Q: What does r2SCAN+rVV10 give for hexagonal AlAgO2 (P6_3/mmc, #194)?
A: The G is 63 GPa and the Young's modulus is 170 GPa.